| compound | system | functional | remark | ⁶⁷Zn C_Q [MHz] |
|---|---|---|---|---|
| amorphous InGaZnO4 of low density (5.24 g/cm³) | Zn atom (bonded to 4 O; 3.53 Å from the defect) at an O vacancy holding two H (charge 0; as two H on metals; the missing O was bonded to 2 In and 2 Zn; nearest metals In at 1.9 Å, In at 2.2 Å, Zn at 2.3 Å, Zn at 2.3 Å and Ga at 3.4 Å) | HSE06 on r2SCAN geometries | such values missed their lab check; a learned potential made the glass | -39.9 |